Calculated properties

ScAg₃As₂O₈ (C2/m, monoclinic) by TASK => calculated E_g^dir 2.460 eV
AgZnVO4 (I-4), -0.8% biaxial strain in the (100) plane by SevenNet-0 (machine-learned potential) => softest optical mode frequency at q = 0 (negative if unstable) 51.40 cm⁻¹
NaLi₂MoF₆ (R-3, rhombohedral), uniaxial strain ε = +3% along [0001] by HSE06 hybrid DFT (remark: without LO-TO splitting) => top zone-centre optical mode 528 cm⁻¹
ZrMoRu (I4mm), on the lattice of ZrTaRu by r2SCAN meta-GGA => mean NN distance 2.777 Å, avg. NN distance at the Mo site (13 neighbors) 2.980 Å